Ru5CuAl6 (space group Immm) by HSE06 → DOS near EF (about ±0.4 eV) 0.291 states/eV per atom